First-principles data

The reaction Hf(NEtMe)4 → Hf(NEtMe)3* + NEtMe* (Hf(NEtMe)4 = tetrakis(ethylmethylamido)hafnium) at a full inhibitor layer of acetic acid (bound by AcOH → C2H3O2* + ½ H2; 7.6 per nm²) on clean Ru(0001) (surface cell area 1.57 nm², p = 10 Pa) was studied in transition-state theory on optB88-vdW//r2SCAN+rVV10 (remark: not checked against measurements; a surface atom is drawn up, over an unknown barrier; from a constrained structure, not a true saddle; its electronic state is in doubt; with estimated vibrations), where its common logarithm of the forward reaction rate coefficient (per second, from the adsorbed state) at 250 °C equals -46.4. A Hf atom (in C6H15HfO3; bonded to 3 O, and to 2 O of the surface) of the adsorbed product of the step O-Hf(OiPr)3* + H2O → O-Hf(OH)(OiPr)2* + iPrOH (earlier: Hf(OiPr)4 monomer binds at O-H and loses OiPr as iPrOH) on α-cristobalite SiO2(101) surface with 4.9 single silanol groups per nm² (areal coverage of 0.61 per square nanometer) was studied in HSE06 ΔSCF on r2SCAN+rVV10 geometries (remark: its lab check passed, but had no case like this; its calibration, in a metal, may not carry over; the product may have lower forms; less sure for a transition metal in a compound), where its Hf 4f7/2 BE (vs. E_vac of the adsorbate-free surface, one-point calibration to experiment) equals 22.26 eV. A free-standing 1.84 nm thick (111) film of CoSi2 in Fm-3m (18 atomic layers, both faces Si-terminated and cut 0.77 Å above the next Co layer) was studied in PBEsol on rescaled r2SCAN geometries (remark: not checked against measurements), where its excess energy with respect to bulk at 0 K equals 0.148 eV per atom and its excess energy per unit nominal surface area at 0 K equals 1.75 J/m2. Within r2SCAN+rVV10, initially bare a-HfO2 with 7.5 HCl adsorbed per nm² (periodic surface cell, 1.20 nm² in area) (remark: a rebuilt layer, which a real surface needn't reach; one patch of a glass that a learned potential made) is found to have a ⟨q_Bader⟩ before modification, lifted surface Hf bonded to 6 added Cl of 2.67 e and a Bader charge after modification (mean), lifted surface Hf bonded to 6 added Cl of 2.48 e. Bis(tert-butylimido)bis(dimethylamido)molybdenum adsorbed on a full inhibitor layer of acetylacetone (enol) (bound by Hacac + OH* → C5H7O2* + H2O; 3.6 per nm²), less one molecule per cell, on amorphous Al2O3 with 7.2 OH/nm² (1.11 nm² of surface per supercell) was studied in transition-state theory on HSE06-D3(BJ)//r2SCAN+rVV10 (remark: not checked against measurements; crowded by its periodic images; one patch of a glass that a learned potential made; the slab has a lower form; with estimated vibrations), where its molecular desorption activation energy from the local Arrhenius slope at 250 °C equals 0.99 eV, its common logarithm of k_des in s⁻¹ for the molecularly adsorbed species leaving intact at 150 °C equals 7.9, its common logarithm of k_des in s⁻¹ for the molecularly adsorbed species leaving intact at 250 °C equals 10.2 and its common logarithm of k_des in s⁻¹ for the molecularly adsorbed species leaving intact at 350 °C equals 11.7. An O atom (bonded to 1 In, 1 Ga and 1 Zn; 3.57 Å from the defect) at interstitial H (charge -1; as H on metal; nearest metals Zn at 1.7 Å, Zn at 2.1 Å, Ga at 2.5 Å, In at 3.2 Å and Zn at 3.4 Å) in amorphous InGaZnO_x (In/Ga/Zn molar ratio 1/3/2) was studied in r²SCAN (remark: not checked against measurements; a learned potential made the glass; usually not the lowest form at this charge; without the cell's charged background, about 0.2 eV higher per unit of positive charge; with the core hole its sign may differ), where its O 1s binding energy shift in the initial-state approximation, relative to the O mean in the pristine film equals -0.21 eV and its initial-state O 1s core-level binding energy shift relative to the same atom in the defect-free structure equals 0.07 eV. Within HSE06 (partly with r2SCAN force constants) + T-matrix and Boltzmann transport, the Mn interstitial in cubic diamond (carbon) (q = +1, without phonon-carrier scattering) (remark: the same calculation in r2SCAN missed its lab check on dopants that give free carriers; rough, as it's largely extrapolated to long waves; from a small supercell, whose images affect the defect strongly) is found to have a κL at 300 K with 1 × 10²¹ defects/cm³ of 95.3 W/(m·K). An O atom (in Cl2HMoO; bonded to Mo) of reacted MoO2Cl2 (split into Cl2HMoO (with H from the slab, on Si) and O (on Si)) on H-terminated Si(100)-(2×1) (one H per dimer atom) (areal coverage of 0.85 per square nanometer) was studied in HSE06 ΔSCF on r2SCAN+rVV10 geometries (remark: its lab check passed, but had no case like this; other products may be lower; less sure, as electrons probably drifted into a level that the hole pulls down), where its O 1s BE (vs. E_vac of the adsorbate-free surface, one-point calibration to experiment) equals 535.93 eV. Within PBEsol on r2SCAN geometries, Cu diffusing by the vacancy mechanism in nickel monoaluminide in No. 221 (on the Ni sublattice, in a pair with one Ni vacancy) (remark: not checked against measurements) is found to have an Eb(solute–vacancy), with Eb > 0 for attraction of 0.03 eV. the gas-phase dissociation GeMe3(Me-amd)⁺ → GeMe3 + Me-amd⁺ (rearranged) (Me-amd: N,N'-dimethylacetamidinato) was studied in ωB97M-V//ωB97X-D3(BJ) (remark: not checked against measurements), where its dissociation energy at 0 K equals 4.38 eV. rutile TiO2 with 1 Ca for Ti and 2 F for O in 8 formula units (lowest arrangement found, stress-free, space group P1, the ideal rutile cell's axes a ≤ b) was studied in PBEsol (remark: not checked against measurements; undoped rutile TiO2 comes out much too soft; includes local shifts around the defects), where its mean polar off-centring of titanium along the a axis equals 0.023 Å, its average polar displacement of Ti along b equals 0.023 Å and its average polar shift of Ti in the c direction equals 0.076 Å. one H atom captured by and sitting in an O vacancy of amorphous Ga2O3 was studied in HSE06 (relaxed in HSE06) (remark: a learned potential made the glass; not checked against measurements), where its site-to-site variation (standard deviation) of the reaction energy per H, vacancy (q = 0) filled from H2 gas to give the filled vacancy (q = +1), Fermi level at CBM equals 0.33 eV and its site-to-site variation (standard deviation) of the reaction energy per H, vacancy (q = +2) filled from H2 gas to give the filled vacancy (q = +1), Fermi level at CBM equals 0.50 eV. Within PBEsol, an N vacancy in a stack of orthorhombic Hf0.5Zr0.5O2 between TiN(111) electrodes (electrode side of interface 1, 1.2 Å from the interface, 6 Ti neighbours, 6.3×10¹³ /cm²) (remark: one site in one model; the oxide holds a little charge at the Fermi level; only its sign was checked against measurements) is found to have a ΔΦB,n (> 0 when the effective work function increases) of 0.00 eV. a single interstitial Ti atom in a-W36Si14N50 (initial guess: largest voids, structure relaxed, mean across sites) was studied in r²SCAN (remark: a learned potential made the glass), where its QTAIM charge of Ti at the saddle point of the hop with the smallest migration barrier equals 1.77 e, its volume assigned to titanium by Bader partitioning at the transition state of the lowest-activation-energy hop equals 9.9 Å3, its local magnetic moment of Ti at the transition state of the lowest-barrier jump equals 0.0 μB and its Ti nearest-neighbor distance in the transition state of the easiest hop equals 1.96 Å. A C atom (bonded to H, O and C, and to Mo of the surface) of intact adsorbed benzaldehyde on Mo(110) surface with a 1/2 ML (2×1) oxygen overlayer in threefold sites (areal coverage of 0.89 per square nanometer) was studied in r2SCAN+rVV10, where its carbon–hydrogen bond length equals 1.09 Å, its carbon–oxygen bond length equals 1.41 Å, its C–C bond length equals 1.48 Å, its C–Mo bond length to the surface equals 2.25 Å and its z − z(top heavy atom of the adsorbate-free surface) equals 0.9 Å. Within BEEF-vdW on rev-vdW-DF2 geometries, an ordered monolayer of the amine C6H7N (R-NH2 → RNH2*, R = phenyl) on pristine (100) face of TiN (coverage 3.74 molecules nm⁻², 1 per surface cell) (remark: this kind of calculation missed its lab check; such changes were mostly too negative) is found to have a ΔΦ of -0.99 eV. A Ga atom (bonded to 5 O; to 4 O without the defect; 3.92 Å from the defect) at interstitial H (charge -1; as H on metal; nearest metals Zn at 1.6 Å, Zn at 1.6 Å, Zn at 2.6 Å, Zn at 2.8 Å and Zn at 3.5 Å) in amorphous Ga-Zn oxide (Ga:Zn = 1:2) was studied in LAK on r2SCAN geometries (remark: such values missed their lab check; a learned potential made the glass; usually not the lowest form at this charge; includes a lasting rearrangement of the glass), where its quadrupole interaction constant C_Q of the ⁷¹Ga nucleus equals 22.8 MHz. Ti substituting for Si in β-silicon nitride (total magnetization (μB): 1 for q = -1, 2 for q = -2) was studied in HISS (remark: such values missed their lab check), where its reorganisation energy λ for q = -1, starting at the q = -2 equilibrium geometry equals 0.84 eV, its Huang–Rhys factor in charge state -1, starting from the geometry of charge state -2 equals 15, its effective phonon energy ħΩ in charge state -1, along the -1/-2 configuration coordinate equals 48 meV, its reorganisation energy λ for q = -2, starting at the q = -1 equilibrium geometry equals 0.81 eV, its Huang–Rhys factor in charge state -2, starting from the geometry of charge state -1 equals 15 and its effective phonon energy ħΩ in charge state -2, along the -1/-2 configuration coordinate equals 46 meV. Within LAK on r2SCAN geometries, an O atom (bonded to 2 In and 2 Zn; 3.20 Å from the defect) at an O vacancy (charge 0; the missing O was bonded to 1 In, 1 Ga and 2 Zn; nearest metals Ga at 1.7 Å, Zn at 1.8 Å, Zn at 1.9 Å, In at 2.6 Å and Ga at 3.3 Å) in amorphous InGaZnO_x (In/Ga/Zn molar ratio 3/1/2) (remark: such values missed their lab check; a learned potential made the glass) is found to have a NQCC C_Q for ¹⁷O of -1.63 MHz. Within r²SCAN, an O atom (bonded to 2 In and 1 Zn at 1.91 to 2.10 Å) in amorphous InGaZnO4 (a-InGaZnO4) (pristine structure from quench run 6) (remark: such values missed their lab check; a learned potential made the glass) is found to have a NQCC C_Q for ¹⁷O of 5.43 MHz and an electric field gradient asymmetry parameter of 0.45. the process MoH2Cl2(g) + e⁻ → MoHCl2(g) + H⁺(g) + 2e⁻ was studied in ωB97M-V//ωB97X-D3(BJ) (remark: not checked against measurements), where its thermochemical threshold Eth(0 K) equals 15.92 eV. Within HISS, N on O's site in amorphous In-Ga-Zn oxide (In:Ga:Zn = 2:3:1) (at an O site originally bonded to Ga at 1.86 Å, Ga at 2.06 Å, In at 2.20 Å, In at 2.23 Å) (remark: a learned potential made the glass; not checked against measurements, and a related check on crystals missed; one site in one model) is found to have a reaction energy Er for occupying the vacant O site from ½N2 (charge state going from 0 to -1, electron chemical potential at the CBM, negative if downhill) of -1.41 eV and a reaction energy Er for occupying the vacant O site from ½N2 (charge state going from +2 to -1, electron chemical potential at the CBM, negative if downhill) of -2.76 eV. The reaction PH3(g) + CH3* → PH2* + CH4(g) (exchange with a surface group; the molecule's H atom bonds to the surface group's C atom, and the rest of the molecule stays on the surface) at a surface Al atom on otherwise uncovered (110) surface of AlAs (adjacent As-H group, surface supercell of 1.36 nm²) was studied in HSE06-D3(BJ)//r2SCAN+rVV10 (remark: not checked against measurements), where its ΔE_ads before reaction (negative if bound) equals -1.28 eV, its overall reaction energy, from separated reactants to separated products equals -0.71 eV, its ΔE_rxn from the separated reactants to the adsorbed products, prior to desorption equals -1.04 eV and its energy of desorption of the gaseous product equals 0.33 eV. Within HSE06, polar orthorhombic (Pca21) ZrO2 with La on 6.25% of the cation sites, Ce on 3.12% of the cation sites and compensating vacancies on 1.56% of the O sites (stress-free, one quasi-random Zr29La2CeO63 cell) (remark: not checked against measurements) is found to have an average high-frequency dielectric constant ε∞ of 4.66.